DFT results

[r²SCAN+rVV10] Sc2Ta4O2Se11 (space group P-3m1) (remark: the magnetic order is undecided): largest atomic magnetic moment = 0.40 μ_B, saturation magnetic polarisation J_s = 0.05 T, Fermi-level spin polarization magnitude = 30 %
[r²SCAN+rVV10] TaCo2Si2 (space group I4/mmm): heat of formation = -0.43 eV/atom
[r²SCAN+rVV10] NaCaI3 (space group R3c): atomic volume = 38.2 Å^3/atom
[DFT (PBEsol)] MgHfIr2 (space group Fm-3m): magnetic moment per atom = 0.00 μB per atom
[hybrid DFT (HSE06)] RbLiTe (space group P63/mmc): magnetic moment per atom = 0.00 μB per atom
[r²SCAN+rVV10] LiAcSb2Se (space group Cm): magnetic moment per atom = 0.00 μB per atom
[hybrid DFT (HSE06)] Na5LuMo4O16 (space group I41/a): calculated minimum direct band gap = 5.29 eV
[DFT (r2SCAN)] Cs3Rh6Bi2As4 (space group I4/mmm): mass density = 7.45 g/cm3, E_compound − E_competing phases = 20 meV atom⁻¹, cohesive energy of the solid = 3.97 eV/atom, N(E_F) = 0.34 per eV per atom
[r²SCAN, from the optical spectrum] Pd5InAs (space group P4/mmm), wavelength: 633, thickness: 10: plasma frequency of the Drude term = 3.29 eV
[DFT (r2SCAN)] CaYCdIn (space group F-43m): magnetic moment per atom = 0.00 μB per atom
[isotropic Eliashberg theory in PBEsol] YPt5Al2 (space group I4/mmm): superconducting transition temperature from isotropic Eliashberg theory = 0.0 K
[DFT (PBE)] MnCu2P2 (space group P-4m2): magnetic moment per atom = 0.00 μB per atom
[HSE06+D3] GaTeCl (space group P3m1): heat of formation = -0.80 eV/atom
[DFT (PBEsol)] PtSc2N2 (space group I4/mmm): phonon-limited resistivity along the most conductive direction at 300 K = 7.35 micro-ohm cm, ratio of the largest to the smallest principal resistivity = 4.86, phonon contribution to the electrical resistivity at 77 K (Ziman formula) = 1.02 micro-ohm cm, phonon-limited temperature coefficient of resistivity α (300 K) = 0.45 % per K, Drude relaxation time at 300 K = 43.8 fs, Drude plasma frequency ω_p from PBEsol = 3.34 eV
[DFT (r2SCAN)] TlGa(BO3)2 (space group R-3): magnetic moment per atom = 0.00 μB per atom
[DFT (r2SCAN)] BaNb2Si3O12 (space group P213): static dielectric constant ε_0 = 13.7